{"compound": "SnSi2Ge3", "space_group": "P3m1, no. 156", "system": "Al replacing Sn (Al_Sn), 1 in 4", "method": "PBE", "a [Å]": 4.046, "c-axis lattice parameter [Å]": 10.11, "mean dopant–neighbour distance over the 4 closest atoms [Å]": 2.469, "per-atom volume change ΔV/V0 [%]": -2.317}
{"compound": "GaAl4Sb5", "space_group": "Imm2", "system": "(010) surface, 10.9 Å film", "method": "PBEsol", "calculated Eg [eV]": 0.4, "measured": "Al0.8Ga0.2Sb (alloy, F-43m): band gap 1.49 eV (300 K, cast ingot, p-type 8.6e17 to 2.8e18 cm-3, optical)"}